Simulation summary

Formula; Symmetry; Functional; Result
hexagonal KMgI3; P63/m; r2SCAN+rVV10; heat of formation -1.37 eV/atom
tetragonal NiFeO(AsO4); P4122; r2SCAN+U; formation energy with respect to competing phases 32 meV atom⁻¹
rhombohedral Na6Ga5As5O3; R3m; hybrid DFT (HSE06); calculated lowest direct bandgap 1.31 eV
tetragonal RbBiF4; P4/mmm; DFT (PBE); heat of formation -2.55 eV/atom